Calculated properties

With r²SCAN, we obtain for Y₃Pt₄In₂ (C2/m, monoclinic) an energy width ΔE of the hyperbolic window of 0.00 eV and an average imaginary part of the interband relative permittivity (800–2500 nm) of 39.
Calculations on Mg₅In₆Sn (Immm, orthorhombic) with r²SCAN yield an energy width ΔE of the hyperbolic window of 0.00 eV and an average imaginary part of the interband relative permittivity (800–2500 nm) of 74.
Calculations on Sc6Pd2In (Immm) with r²SCAN yield an energy width ΔE of the hyperbolic window of 0.00 eV and an average imaginary part of the interband relative permittivity (800–2500 nm) of 40.
Calculations on Pd₅In₆ (Immm, orthorhombic) with r²SCAN yield an energy width ΔE of the hyperbolic window of 0.00 eV and an average imaginary part of the interband relative permittivity (800–2500 nm) of 41.
With r²SCAN, we obtain for ScMgPt₂Al₂ (P3̄m1, trigonal) an energy width ΔE of the hyperbolic window of 0.00 eV and an average imaginary part of the interband relative permittivity (800–2500 nm) of 30.
With r²SCAN, we obtain for Ag2Ga6Al (R3) an energy width ΔE of the hyperbolic window of 0.00 eV and an average imaginary part of the interband relative permittivity (800–2500 nm) of 93.
Calculations on CaEuPd4Tl2 (P-6m2) with r²SCAN yield an energy width ΔE of the hyperbolic window of 0.00 eV and an average imaginary part of the interband relative permittivity (800–2500 nm) of 37.
With r²SCAN, we obtain for Sc₃Zn₂Al (Cmmm, orthorhombic) an energy width ΔE of the hyperbolic window of 0.00 eV and an average imaginary part of the interband relative permittivity (800–2500 nm) of 15.
With r²SCAN, we obtain for Ca₄AgZn (P4/mmm, tetragonal) an energy width ΔE of the hyperbolic window of 0.00 eV and an average imaginary part of the interband relative permittivity (800–2500 nm) of 20.
Calculations on Zr₄SnSe₈ (R3̄m, rhombohedral) with r2SCAN+rVV10 yield an energy width ΔE of the hyperbolic window of 0.72 eV and an average imaginary part of the interband relative permittivity (800–2500 nm) of 1.7.
Calculations on Ag₃Zn₇Ga (P3m1, trigonal) with r²SCAN yield an energy width ΔE of the hyperbolic window of 0.00 eV and an average imaginary part of the interband relative permittivity (800–2500 nm) of 71.
Calculations on Y₂Pt₇Al₁₂ (P6̄, hexagonal) with r²SCAN yield an energy width ΔE of the hyperbolic window of 0.00 eV and an average imaginary part of the interband relative permittivity (800–2500 nm) of 43.
Calculations on ZnHf₄N₃ (P6₃/mmc, hexagonal) with r²SCAN yield an energy width ΔE of the hyperbolic window of 0.00 eV and an average imaginary part of the interband relative permittivity (800–2500 nm) of 47.
Calculations on Zr2PdAl3 (R-3m) with r²SCAN yield an energy width ΔE of the hyperbolic window of 0.00 eV and an average imaginary part of the interband relative permittivity (800–2500 nm) of 35.
With r²SCAN, we obtain for Ca₂Ni₃ZnP₄ (P4̄m2, tetragonal) an energy width ΔE of the hyperbolic window of 0.00 eV and an average imaginary part of the interband relative permittivity (800–2500 nm) of 28.
Calculations on SrLa₅N₆ (C2/m, monoclinic) with r²SCAN yield an energy width ΔE of the hyperbolic window of 0.05 eV and an average imaginary part of the interband relative permittivity (800–2500 nm) of 2.2.
With r²SCAN, we obtain for Ca₃Zn₂In (Cmmm, orthorhombic) an energy width ΔE of the hyperbolic window of 0.00 eV and an average imaginary part of the interband relative permittivity (800–2500 nm) of 16.
With r²SCAN, we obtain for Y8AsP3S4 (R-3m) an energy width ΔE of the hyperbolic window of 0.00 eV and an average imaginary part of the interband relative permittivity (800–2500 nm) of 2.0.
Calculations on Ba₂Au₄AlGe₃ (P4̄m2, tetragonal) with r²SCAN yield an energy width ΔE of the hyperbolic window of 0.00 eV and an average imaginary part of the interband relative permittivity (800–2500 nm) of 28.
With r²SCAN, we obtain for Zr₇Pd₃ (P6₃mc, hexagonal) an energy width ΔE of the hyperbolic window of 0.00 eV and an average imaginary part of the interband relative permittivity (800–2500 nm) of 54.
Calculations on Ag₄Al₇ (Cm, monoclinic) with r²SCAN yield an energy width ΔE of the hyperbolic window of 0.00 eV and an average imaginary part of the interband relative permittivity (800–2500 nm) of 69.
With r²SCAN, we obtain for Hf₃Ni₂Cu (Cmmm, orthorhombic) an energy width ΔE of the hyperbolic window of 0.00 eV and an average imaginary part of the interband relative permittivity (800–2500 nm) of 35.
With r²SCAN, we obtain for MgWNi₆ (P4/mmm, tetragonal) an energy width ΔE of the hyperbolic window of 0.00 eV and an average imaginary part of the interband relative permittivity (800–2500 nm) of 50.
Calculations on BaRhIrSi₂ (I4̄m2, tetragonal) with r²SCAN yield an energy width ΔE of the hyperbolic window of 0.00 eV and an average imaginary part of the interband relative permittivity (800–2500 nm) of 20.